Computed values

LaAu2Sn (space group R-3m)
functional: BEEF-vdW
remark: doubtful: it includes the strain energy of another functional's geometry
E<sub>form</sub>: -0.69 eV/atom